| formula | system | method | barrier for electrons from InP by G0W0 [eV] | barrier for holes from InP by G0W0 [eV] | limiting barrier from InP by G0W0 [eV] |
|---|---|---|---|---|---|
| alpha-strontium metasilicate | (101̄) face, against: InP | band alignment in G0W0 (on r²SCAN's bands) | 3.28 | 3.19 | 3.19 |